First-principles data

- YScO₃ (yttrium scandium oxide) in R3̄, #148: r2SCAN meta-GGA K_0 165 GPa
- NiCO₃·5H₂O in P1̄, #2: r²SCAN+rVV10 K_0 43 GPa
- double perovskite Ca₂ScNbO₆: r2SCAN meta-GGA K_0 166 GPa
- V₃BN₄ in P6₃mc, #186: r2SCAN meta-GGA K_0 338 GPa